amorphous SiO2 film surface with an areal OH density of 4.1/nm², reaction [C6H5O]* + MoCl5 → Cl* + [C6H5O]MoCl4 at a full inhibitor layer of phenol (bound by phenol + OH* → C6H5O* + H2O; 4.1 per nm²), less one molecule per cell,, 1.45 nm² of surface per supercell by r2SCAN+rVV10 (remark: an unconfirmed saddle; one patch of a glass that a learned potential made; the slab has a lower form) -> Bader charge of the reacting Si atom at the transition state 3.28 e, Bader charge of the reacting O atom at the transition state -1.35 e, Bader charge of the reacting Mo atom at the transition state 2.11 e, Bader charge of the reacting Cl atom at the transition state -0.60 e